We ran r²SCAN+rVV10 shifted to the HSE06 gap on CoS$_{2}$H (P2$_{1}$/m) and found that its 589 nm refractive index for polarization 33° off the c-axis is 3.33, its RI at 589 nm (along b) is 3.71 and its index of refraction at 589 nm along a principal axis tilted 16° from a is 4.02.

When Li2Mn(SO4)2 (P21/c) is calculated with r²SCAN+U shifted to the HSE06 gap, the 589 nm refractive index for polarization 58° off the c-axis is 1.58, the index of refraction at 589 nm along a principal axis tilted 26° from a is 1.59 and the RI at 589 nm (along b) is 1.59.

We ran r²SCAN+rVV10 shifted to the HSE06 gap on Na2BaOTe (P4/mmm) and found that its n(E ⊥ c) at 589 nm is 2.20 and its RI at 589 nm (along c) is 2.15.

We ran r²SCAN+rVV10 shifted to the HSE06 gap on the rubidium thallium chloride RbTlCl$_{3}$ (R$\bar{3}$) and found that its n(E ⊥ c) at 589 nm is 2.13 and its RI at 589 nm (along c) is 2.00.